Relaxed structures from a DFT study of these cases:
- bulk polar (Pca21) ZrO2; stress-free
- bulk AlB2-type ZrB2; stress-free
- a shorted capacitor of polar (Pca21) ZrO2 (001) between Zr-ended ZrB2(0001) electrodes; 8 cation planes thick, AlB2-type ZrB2 strained to fit the film, abrupt single-domain model

They can include metastable forms, forms that only their symmetry keeps from distorting, and reference structures, such as a clean host or a free molecule. Many lattices were held, and may come from another functional. Learned potentials proposed many of the starting structures, and made any amorphous part.

A periodic stack of film and electrode (60 B, 96 O and 88 Zr atoms), relaxed in r2SCAN+rVV10 with its third lattice vector free:
244
Lattice="5.2694 0 0 0 15.1772 0 -1.5342 -5.0701 34.1033" pbc="T T T"
Zr 5.237 10.154 0.047
Zr 2.599 12.822 0.011
O 3.5 1.01 0.742
O 0.852 1.625 0.72
O 3.482 6.12 0.716
O 3.51 11.212 0.807
O 0.877 11.727 0.847
O 0.855 6.734 0.879
O 4.111 3.686 1.034
O 1.457 4.095 1.051
O 4.124 8.78 1.13
O 1.479 14.184 1.102
O 1.511 9.106 1.208
O 4.121 13.813 1.241
Zr 0.166 2.708 2.421
Zr 2.792 5.115 2.424
Zr 2.837 0.016 2.495
Zr 0.193 7.791 2.523
Zr 2.829 10.154 2.498
Zr 0.199 12.817 2.524
O 4.569 1.058 3.247
O 1.936 1.702 3.202
O 4.553 6.111 3.229
O 1.937 6.739 3.298
O 4.599 11.156 3.28
O 1.975 11.827 3.285
O 3.838 3.734 3.661
O 1.201 4.072 3.67
O 3.865 8.786 3.744
O 1.24 14.214 3.727
O 1.241 9.152 3.766
O 3.876 13.847 3.773
Zr -0.132 0.034 5.037
Zr 2.506 2.72 4.982
Zr -0.129 5.098 4.988
Zr 2.508 7.781 5.049
Zr -0.123 10.149 5.061
Zr 2.512 12.842 5.06
O 3.372 1.045 5.76
O 0.75 1.722 5.75
O 3.39 6.096 5.766
O 0.737 6.774 5.769
O 3.379 11.156 5.791
O 0.738 11.843 5.785
O 4.097 3.72 6.248
O 1.466 4.095 6.255
O 4.089 8.776 6.307
O 1.453 9.151 6.308
O 4.086 13.848 6.306
O 1.446 14.221 6.296
Zr 0.196 2.737 7.542
Zr 2.819 0.034 7.58
Zr 2.837 5.089 7.551
Zr 0.201 7.776 7.582
Zr 2.827 10.143 7.586
Zr 0.182 12.852 7.594
O 4.592 1.05 8.292
O 1.938 1.722 8.315
O 4.604 6.081 8.296
O 1.98 6.785 8.285
O 4.583 11.155 8.321
O 1.957 11.839 8.31
O 1.239 -0.956 8.841
O 3.885 3.716 8.825
O 1.252 4.097 8.828
O 3.892 8.777 8.85
O 1.254 9.152 8.847
O 3.87 13.844 8.831
Zr -0.13 0.066 10.107
Zr 2.497 2.736 10.113
Zr -0.126 5.071 10.107
Zr 2.515 7.797 10.116
Zr -0.135 10.146 10.128
Zr 2.506 12.821 10.12
O 3.353 1.038 10.811
O 3.406 6.105 10.839
O 0.762 6.768 10.809
O 0.713 11.849 10.82
O 0.773 1.705 10.938
O 3.395 11.171 10.917
O 4.065 -1.319 11.338
O 1.418 -0.968 11.376
O 4.091 3.713 11.394
O 1.456 4.1 11.405
O 4.083 8.786 11.404
O 1.45 9.152 11.383
Zr 2.798 0.007 12.616
Zr 0.222 7.748 12.627
Zr 0.165 12.881 12.632
Zr 0.219 2.804 12.74
Zr 2.878 5.107 12.654
Zr 2.816 10.093 12.738
O 4.486 1.107 13.276
O 1.872 11.825 13.253
O 4.66 6.033 13.406
O 2.011 6.812 13.387
O 1.814 1.539 13.65
O 4.437 11.338 13.625
O 3.925 -1.248 13.837
O 3.874 3.706 13.947
O 1.394 4.187 13.949
O 3.994 8.655 13.911
O 1.201 9.154 13.892
O 1.306 -1.053 13.953
Zr 0.069 0.319 14.956
Zr 2.697 12.615 14.981
Zr -0.117 4.949 15.2
Zr 2.487 7.913 15.159
Zr -0.356 10.104 15.232
Zr 2.373 2.744 15.286
O 1.077 11.49 16.013
O 3.855 6.412 16.114
O 1.218 6.45 16.124
O 3.85 1.393 16.193
O 4.314 -1.009 16.264
O 1.103 8.939 16.408
O 1.723 -1.419 16.546
O 1.352 1.176 16.463
O 3.847 3.921 16.52
O 3.843 11.591 16.513
O 1.282 3.989 16.649
O 3.815 8.883 16.646
Zr 2.373 10.329 17.304
Zr 0.088 -2.307 17.436
Zr -0.071 2.535 17.368
Zr 2.85 -0.016 17.462
Zr -0.02 7.49 17.491
Zr 2.658 5.318 17.556
O 0.929 5.851 18.742
O 3.68 -1.916 18.772
O 3.607 7.092 18.783
O 1.071 11.54 18.772
O 0.92 8.687 18.941
O 3.518 10.185 19.013
Zr 1.894 -1.962 20.276
Zr -0.807 -0.443 20.294
Zr 1.768 1.105 20.313
Zr -0.9 2.586 20.33
Zr 1.751 4.125 20.323
Zr -0.808 5.627 20.312
Zr 1.832 7.152 20.337
Zr -0.806 11.694 20.335
Zr -0.848 8.681 20.377
Zr 1.785 10.173 20.406
B 3.578 -1.95 22.087
B 0.066 -1.945 22.068
B 0.939 -0.438 22.064
B 2.693 -0.433 22.069
B 0.044 1.083 22.078
B 3.557 1.076 22.075
B 0.911 2.599 22.084
B 2.665 2.598 22.085
B 0.034 4.111 22.089
B 3.547 4.119 22.08
B 0.924 5.631 22.1
B 2.679 5.625 22.095
B 0.049 7.143 22.093
B 3.561 7.142 22.105
B 0.92 8.661 22.122
B 2.681 8.665 22.12
B 0.041 10.189 22.116
B 3.561 10.189 22.123
B 0.933 11.716 22.096
B 2.694 11.715 22.089
Zr -0.824 -3.463 23.91
Zr 1.81 -1.949 23.903
Zr -0.826 -0.436 23.898
Zr 1.804 1.078 23.896
Zr -0.834 2.596 23.901
Zr 1.799 4.113 23.906
Zr -0.837 5.63 23.909
Zr 1.803 7.148 23.911
Zr -0.828 8.668 23.915
Zr 1.809 10.194 23.913
B 0.929 -3.469 25.724
B 2.685 -3.467 25.725
B 0.051 -1.951 25.721
B 3.564 -1.953 25.719
B 0.928 -0.439 25.717
B 2.684 -0.437 25.715
B 0.047 1.079 25.712
B 3.56 1.077 25.714
B 0.923 2.594 25.712
B 2.68 2.595 25.712
B 0.045 4.113 25.713
B 3.558 4.113 25.712
B 0.925 5.634 25.715
B 2.681 5.634 25.716
B 0.047 7.154 25.72
B 3.561 7.154 25.72
B 0.927 8.675 25.723
B 2.682 8.674 25.724
B 0.05 10.193 25.725
B 3.563 10.193 25.724
Zr -0.825 -3.471 27.541
Zr 1.808 -1.955 27.538
Zr -0.83 -0.439 27.532
Zr 1.803 1.078 27.528
Zr -0.835 2.593 27.524
Zr 1.799 4.11 27.52
Zr -0.833 5.634 27.52
Zr 1.805 7.162 27.526
Zr -0.827 8.682 27.535
Zr 1.808 10.196 27.54
B 0.935 -0.439 29.347
B 2.69 -0.431 29.349
B 0.042 1.084 29.333
B 3.554 1.077 29.345
B 0.909 2.592 29.348
B 2.667 2.594 29.33
B 0.038 4.11 29.318
B 3.547 4.112 29.328
B 0.932 5.637 29.309
B 2.685 5.634 29.303
B 0.056 7.163 29.317
B 3.572 7.159 29.323
B 2.685 8.683 29.347
B 0.931 -3.47 29.371
B 2.686 -3.472 29.373
B 0.057 -1.953 29.359
B 3.575 -1.956 29.361
B 0.924 8.685 29.363
B 0.045 10.194 29.377
B 3.559 10.198 29.375
Zr -0.804 5.625 31.032
Zr 1.827 7.143 31.042
Zr 1.856 -1.951 31.096
Zr -0.791 -0.409 31.095
Zr 1.767 1.088 31.119
Zr -0.903 2.6 31.113
Zr 1.782 4.129 31.07
Zr -0.865 8.654 31.124
Zr -0.798 -3.456 31.158
Zr 1.803 10.191 31.176
O 2.754 5.61 32.421
O 0.099 7.094 32.43
O 0.014 1.189 32.585
O 2.513 2.667 32.576
O -0.09 4.113 32.653
O 2.537 8.605 32.687
Zr 0.919 2.619 33.99
Zr 3.606 -5.05 34.057
Zr 0.982 -2.482 34.076
Zr 3.658 0.094 34.087
